DFT results

We ran r²SCAN on Al3 Au1 Y1 (I4mm) and found that its Y-4d N(EF) per eV per Y atom is 0.45, its Au-5d N(EF) per eV per Au atom is 0.047 and its Al-3p N(EF) per eV per Al atom is 0.18.
When In3 Mg1 Rh4 (I4/mmm) is calculated with r²SCAN, the Rh-4d N(EF) per eV per Rh atom is 0.20, the In-5s N(EF) per eV per In atom is 0.014 and the In-5p N(EF) per eV per In atom is 0.11.
We ran r²SCAN on Pd3AuGa (P-1) and found that its Pd-4d N(EF) per eV per Pd atom is 0.33, its Au-5d N(EF) per eV per Au atom is 0.13, its Ga-4s N(EF) per eV per Ga atom is 0.11 and its Ga-4p N(EF) per eV per Ga atom is 0.37.
We ran r²SCAN on Co1 Pt2 Sc4 (R-3m) and found that its Sc-3d N(EF) per eV per Sc atom is 0.38, its Co-3d N(EF) per eV per Co atom is 0.18 and its Pt-5d N(EF) per eV per Pt atom is 0.067.
When Mg2RhZn (Pm) is calculated with r²SCAN, the Rh-4d N(EF) per eV per Rh atom is 0.37 and the Zn-3d N(EF) per eV per Zn atom is 0.005.
When P1 Pd3 Sr1 (P4/nmm) is calculated with r²SCAN, the Sr-4d N(EF) per eV per Sr atom is 0.12, the Pd-4d N(EF) per eV per Pd atom is 0.39 and the P-3p N(EF) per eV per P atom is 0.69.
We ran r²SCAN on CdIn5Ga4 (P4/mmm) and found that its Cd-4d N(EF) per eV per Cd atom is 0.007, its In-5s N(EF) per eV per In atom is 0.12, its In-5p N(EF) per eV per In atom is 0.25, its Ga-4s N(EF) per eV per Ga atom is 0.11 and its Ga-4p N(EF) per eV per Ga atom is 0.26.
When Ag4 Al1 Y5 (P4/mmm) is calculated with r²SCAN, the Y-4d N(EF) per eV per Y atom is 0.71, the Ag-4d N(EF) per eV per Ag atom is 0.052 and the Al-3p N(EF) per eV per Al atom is 0.30.
When Ag1 Ba4 In1 (P4/mmm) is calculated with r²SCAN, the Ba-5d N(EF) per eV per Ba atom is 0.73, the Ag-4d N(EF) per eV per Ag atom is 0.028, the In-5s N(EF) per eV per In atom is 0.035 and the In-5p N(EF) per eV per In atom is 0.72.
We ran r2SCAN+rVV10 on Ba2UTiTe7 (Pnma) and found that its Ba-5d N(EF) per eV per Ba atom is 0.059, its U-6d N(EF) per eV per U atom is 0.088, its U-5f N(EF) per eV per U atom is 0.90, its Ti-3d N(EF) per eV per Ti atom is 0.83, its Te-5s N(EF) per eV per Te atom is 0.008 and its Te-5p N(EF) per eV per Te atom is 0.17.
When CuCr5S8 (F-43m) is calculated with r²SCAN, the Cu-3d N(EF) per eV per Cu atom is 0.13, the Cr-3d N(EF) per eV per Cr atom is 0.53 and the S-3p N(EF) per eV per S atom is 0.22.
When Mn1 P4 Si4 (P1) is calculated with r²SCAN, the Mn-3d N(EF) per eV per Mn atom is 1.06, the Si-3p N(EF) per eV per Si atom is 0.060 and the P-3p N(EF) per eV per P atom is 0.046.